Computed values

The reaction O-H* + Ru(dmbd)(CO)3 → O-Ru(CO)3(dmbd·H)* (Ru(dmbd)(CO)3 = tricarbonyl(2,3-dimethylbutadiene)ruthenium) at a full inhibitor layer of bis(dimethylamino)dimethylsilane (bound by SiMe2(NMe2)2 + H* → SiC4H12N* + C2H7N; 2.1 per nm²), less one molecule per cell, on amorphous SiO2 film surface with an areal OH density of 4.1/nm² (surface cell area 1.45 nm², p = 10 Pa) was studied in transition-state theory on ωB97M-V//r2SCAN+rVV10 (remark: not checked against measurements; one patch of a glass that a learned potential made; the reference layer relaxed to a lower form; the slab has a lower form; with estimated vibrations), where its log10 of the forward rate constant from the adsorbed state (s⁻¹) at 250 °C equals -9.4.
Within LAK on r2SCAN geometries, an O atom (bonded to 3 In; 3.77 Å from the defect) at interstitial H (charge -1; as a hydroxyl; nearest metals Zn at 2.6 Å, In at 2.8 Å, In at 2.8 Å, Zn at 2.9 Å and Zn at 3.1 Å) in amorphous InGaZnO4 of low density (4.75 g/cm³) (remark: such values missed their lab check; a learned potential made the glass; it may ionize in a larger cell; metals trap two of the electrons, and in HSE06 such forms are almost never as stable as charge +1) is found to have a ¹⁷O NMR quadrupolar coupling parameter C_Q of 5.50 MHz.